Calculated properties

| Compound | Space group | System | lab value | Theory | Remark | Result |
|---|---|---|---|---|---|---|
| Sc2Cu2Al2InSn | Cmmm | under biaxial strain of +0.75% in the (100) plane | - | HSE | - | electronic density of states near the Fermi level (within about 0.2 eV) 0.361 states/eV per atom; strain energy Es 1.203 meV atom⁻¹; mean biaxial stress (tension positive) 1.346 GPa |
| AuNi5 | C2/m | at 16 GPa | - | HSE | - | calculated band-gap energy 0.0 eV |
| InAl4BN6 | Cm | - | - | r²SCAN | - | CBM effective mass 0.32 m_e |
| Pb3Hg2S5 | I4/mmm | - | - | GGA-PBEsol | - | mean atomic volume 24 Å³ per atom |
| cubic perovskite SrNbO3 | Pm-3m | under biaxial strain of -1% in the (001) plane | - | GGA-PBEsol | - | electronic density of states near the Fermi level (within about 0.2 eV) 0.233 states/eV per atom; strain energy Es 3.381 meV atom⁻¹; mean biaxial stress (tension positive) -4.233 GPa |
| Mn3Pt4Ni4 | Immm | -1.5% biaxial strain in the (001) plane | - | GGA-PBEsol | not the ground state | unit-cell parameter a 2.654 Å; b 3.478 Å; c-axis length 29.74 Å; calculated density 14.28 g/cm³; average distance from each atom to its closest neighbor 2.538 Å; minimum first-shell distance around Mn 2.502 Å |
| Ti4CoHg3 | P4/mmm | lattice parameters set to Ti4CoZn3 values | - | PET-OMat-S (machine-learned potential) | - | G_VRH 15.87 GPa; Hill-averaged Young's modulus 46.55 GPa; C11 266.4 GPa; C12 202.4 GPa; C13 233.2 GPa; C33 247.6 GPa |
| Nb2BiS6 | C2/m | - | - | r2SCAN-L | - | electronic density of states near the Fermi level (within about 0.2 eV) 0.147 states/eV per atom |
| YCuO3 | R-3c | under biaxial strain of -0.8% in the (0001) plane | - | HSE12s | - | electronic density of states near the Fermi level (within about 0.2 eV) 0.153 states/eV per atom; strain energy Es 1.535 meV atom⁻¹; mean biaxial stress (tension positive) -3.033 GPa |
| Sr2Au3AlGe4 | P-4m2 | - | - | LAK | - | electronic density of states near the Fermi level (within about 0.2 eV) 0.282 states/eV per atom |
| L11 silver antimony ditelluride | - | - | AgSbTe2 (rocksalt, Fm-3m): band gap = 0.01 eV | sX-LDA | - | calculated band-gap energy 0.0 eV |
| TaAu3 | Pmmn | - | - | GGA-PBEsol | - | mean atomic volume 17 Å³ per atom |
| PbNbS3 | Pm-3m | - | - | LDA+SOC | - | electronic density of states near the Fermi level (within about 0.2 eV) 0.463 states/eV per atom |
| Al5BNP3As2 | Pm | under biaxial strain of -1% in the (100) plane | - | PET-MAD-S 1.6 (machine-learned potential) | - | mean atomic volume 17 Å³ per atom |
| Cs2AgAuS2 | P-6m2 | - | - | HSE12 | - | calculated band-gap energy 0.6 eV |
| VSn2PtS8 | P-3m1 | ↑↓↑↓ spin stacking of (0001) planes | - | rev-vdW-DF2 | - | mean atomic volume 21 Å³ per atom |
| ordered Sn2.5Si0.5N4 | R-3m | lattice parameters set to Sn5GeN8 values | - | GGA-PBEsol | doubtful: the gap is so narrow that the bands may be inverted | hole conductivity effective mass (directional harmonic mean) 0.788 m_e |
| RhPtAl2 | P4/mmm | - | - | PBEsol+DMFT | - | largest persistent d-electron local moment in the paramagnet 0.046 Bohr magnetons; maximum equal-time d-shell moment 1.115 Bohr magnetons; m*/m_band 1.037 |
| yttrium orthoniobate (YNbO4) | P-4m2 | - | - | WC | doubtful: it includes the strain energy of another functional's geometry | formation energy from the elements -3.1 eV/atom |
| Co2Cu2Ni | P-1 | ordering with P-1 symmetry, 61% of pairs unlike | - | PBEsol+DMFT | - | largest persistent d-electron local moment in the paramagnet 1.078 Bohr magnetons; maximum equal-time d-shell moment 1.653 Bohr magnetons; m*/m_band 2.609 |
| TiGeO4 | I-4 | -0.75% biaxial strain in the (001) plane | - | r²SCAN | - | strain energy Es 0.132 meV atom⁻¹; mean biaxial stress (tension positive) -0.134 GPa |
| In2HfBr2I4 | C2/m | under biaxial strain of -1.5% in the (100) plane | - | HSE | - | calculated band-gap energy 2.7 eV |
| BaNaBiS3 | P21/m | - | - | r2SCAN0 | - | calculated band-gap energy 2.8 eV |
| Fe4Ti3Si | Im-3m | at 15 GPa | - | HSE | - | electronic density of states near the Fermi level (within about 0.2 eV) 0.064 states/eV per atom |